First-principles data

[r2SCAN] LaYAl6(11-20) surface in P-6m2, 16.1 Å thin film: vacuum work function = 3.66 eV
[PBEsol] hexagonal close-packed Rh(0001) surface, 8.7 Å thin film: vacuum work function = 5.37 eV; vs measured: Rh (Fm-3m): work function = 4.98 eV (thermionic emission)